We ran r2SCAN meta-GGA on ScZr2In in I4/mmm and found that its K0 is 87 GPa.
When carbon at an interstitial site in monoclinic Ag2HgGeTeS3 in No. 8 is calculated with r2SCAN+rVV10, against HSE06's band edges, the donor depth below Ec is 0.56 eV and the deepest defect level measured from the nearest band edge is 0.24 eV.
When rhombohedral CsAuZn2 in No. 160 is calculated with rev-vdW-DF2, the density is 6.58 g cm⁻³, the decomposition energy (negative if stable) is -3 meV per atom and the N(EF) is 0.40 per eV per atom.
We ran r2SCAN meta-GGA on the (100) surface plane of orthorhombic SrAu2Al5 in No. 71 and found that its electron work function is 4.2 eV.